regular Zn atom (as a self-trapping site) near the interface of amorphous Al2O3 on amorphous InGaZn4O7, 3.5 Å into the amorphous InGaZn4O7 from interface 2, at a site bonded to 4 O; TASK (remark: one site in one model; shallow levels aren't counted); stable charge across the gap of amorphous InGaZn4O7: 0.00 e
interstitial In atom in the vicinity of the a-HfO₂/a-InGaZn₄O₇ interface, 6.0 Å into the amorphous HfO2 from interface 1, bonded to 6 O at charge +3, bonded to 1 Hf + 3 O at charge +1; TASK (remark: one site in one model; shallow levels aren't counted); stable charge across the gap of amorphous InGaZn4O7: 3 e